First-principles data

RPBE//rev-vdW-DF2 run on HCHO* dissociation to CH₂* + O* on CH₃/Ru(0001) with 5.9 CH₃ species/nm², 1.02 nm² surface supercell finished: forward barrier Ea,fwd, referenced to the adsorbed reactant = 0.72 eV, Ea,rev (from separately adsorbed products) = 1.62 eV, TS energy shift, covered minus clean surface, gas-referenced = 0.21 eV